Computed values

beta-Si3N4 in P6_3/m, #176, point defect Tc_{Si}, charge 0, spin 1/2, about Cs symmetry, nucleus: Tc with 4 N at 1.87 to 2.02 Å, part of the defect and with the most spin
functional: DFT-HSE06
remark: not checked against measurements
e²qQ/h of ⁹⁹Tc: 34.6 MHz
asymmetry parameter η: 0.04

rutile TiO2, point defect Tc_{Ti}, charge +2, spin 1/2, about C2 symmetry, nucleus: Tc with 6 O at 1.74 to 2.12 Å, part of the defect and with the most spin
functional: DD-PBE0 on HSE06 geometries
remark: not checked against measurements
e²qQ/h of ⁹⁹Tc: -60.7 MHz

C in Fd-3m, #227, point defect Tc_{C}, charge 0, spin 1/2, about D2d symmetry, nucleus: Tc with 12 C at 1.83 to 2.59 Å, part of the defect and with the most spin
functional: DD-PBE0 on HSE06 geometries
remark: not checked against measurements
e²qQ/h of ⁹⁹Tc: -44.7 MHz